Computed values

We ran optB88-vdW//rev-vdW-DF2 on the reaction Ru(cod)(CO)2* → Ru(CO)2* + cod* on Ru(0001) (cod: 1,5-cyclooctadiene) (remark: the same calculation in rev-vdW-DF2 missed its lab check; a much lower path may exist; DFT didn't follow the whole path; the saddle is mainly another motion than the bond's breaking) and found that its barrier height from the adsorbed reactant to the transition state is 1.85 eV.

We ran GGA-PBEsol on a Si interstitial in niobium disilicide in #180 (remark: not checked against measurements) and found that its effective defect formation energy in the stoichiometric compound at 300 °C is 3.40 eV.

When the gas-phase dissociative electron attachment e⁻ + MgBr(OH) → Mg(OH) + Br⁻ is calculated with r2SCAN-D4//ωB97X-D3(BJ) (remark: not checked against measurements), the 0 K thermochemical threshold energy is 0.82 eV.

We ran LAK on interstitial C in a stack of amorphous Al2O3 sandwiched between Mo(110) electrodes, with an excess of 6.2 O per nm² (in the outermost atomic layer of the electrode at interface 1, areal density 8.9×10¹³ cm⁻²) (remark: one site in one model; not checked against measurements) and found that its formation energy at the electrode's Fermi level (against graphite) is 0.26 eV.